At the r2SCAN+rVV10//rev-vdW-DF2 level, the decomposition of the WCl adsorbate to W and Cl adatoms on silicon-terminated tetragonal WSi2(112) (remark: this method puts whole depositions too far uphill) shows a ΔE_rxn (species adsorbed separately) of 1.02 eV.

According to rev-vdW-DF2, the reaction Mo((CH3)3CN)* → Mo(CH3C(CH2)(CH3)N)* + H* on Mo(111) has a C-H bond length in the transition state (breaking bond) of 1.63 angstrom, an absolute value of the transition-state imaginary frequency, frozen slab of 831 cm⁻¹, a Bader charge on the adsorbate in the transition state (net) of -1.04 e and a zero-point vibrational energy correction to the forward reaction barrier of -0.17 eV.

According to HSE06 hybrid DFT, polar orthorhombic (Pca21) ZrO2 with La on 12.5% of the cation sites and compensating vacancies on 3.12% of the O sites, with the dopants filling adjacent cation planes in turn, normal to the polar phase's a axis (stress-free, Zr28La4O62 cell) (remark: the polar phase is strongly distorted; a more distorted form of the stress-free polar phase is lower; the cell is held, and may deform if free) has a mean static k value at fixed strain of 32.6, a static dielectric constant for E ∥ a (long axis), clamped cell of 23.3, an ε22(0), electronic plus ionic, at fixed strain of 32.0 and an εcc(0) at fixed strain, c being the polar axis of 42.7.

At the r2SCAN meta-GGA level, polar orthorhombic (Pca21) Hf0.5Zr0.5O2 with La on 3.12% of the cation sites, Sc on 3.12% of the cation sites and compensating vacancies on 1.56% of the O sites (stress-free, one quasi-random Hf15Zr15LaScO63 cell, uniform polarization reversal with oxygen crossing the cation planes, through Pbcm) (remark: not checked against measurements) shows a polarization switching barrier of 153.8 meV per formula unit, a ΔE between final and initial polarization states, E_final − E_initial, with dopants kept on their original sites of -1.5 meV per formula unit and a switched charge density along c divided by two (Ps) of 67.2 μC/cm2.

According to PBEsol on r2SCAN+rVV10 geometries, a parallel-plate capacitor of wurtzite-type Al0.67Sc0.33N(0001) with both W(110) plates grounded (8-cation-layer monodomain film, minority cations ordered in zigzag chains, sharp interfaces, bcc W electrodes strained to the film lattice) (remark: the same calculation in HSE06 missed its lab check) has an n-type SBH (polarization away from the interface) of 0.76 eV, an n-type Schottky barrier with polarisation pointing towards the interface of 1.23 eV, a Schottky barrier for holes ΦBp (P away from the contact) of 2.10 eV and a depth of the valence-band maximum below the electrode Fermi level (P toward the interface) of 1.63 eV.

According to HSE06 ΔSCF on r2SCAN+rVV10 geometries, a C atom (bonded to 2 H, C and S) of intact adsorbed HexSH on dried a-SiO2 with strained, exposed Si atoms and 1.4 free OH groups per nm² (surface coverage 0.69 nm⁻²) (remark: its lab check passed, but had no case like this; one small patch, and a learned potential made the glass; the surface is metastable, as it has a lower form) has a BE(C 1s) relative to E_vac of the surface prior to adsorption (single-line experimental calibration) of 292.21 eV.

According to r2SCAN with semicore states, the 96 O atoms in amorphous InGaZnO4 (cooled at 270 K/ps) (defect-free, quenched sample 3) (remark: such values missed their lab check; a learned potential made the glass) has an average magnitude of the ¹⁷O quadrupole coupling constant C_Q over all O atoms of 3.82 MHz, an average magnitude of C_Q(¹⁷O) for the 48 O atoms bonded to 3 metals of 4.96 MHz and an average magnitude of C_Q(¹⁷O) for the 47 O atoms bonded to 4 metals of 2.58 MHz.

According to r2SCAN meta-GGA, interstitial W in amorphous WSi2 (relaxation started from the biggest holes in the network, averaged over sites) (remark: not checked against measurements; a learned potential made the glass; the glass settled further at some sites) has a solution energy relative to bulk W of 0.19 eV.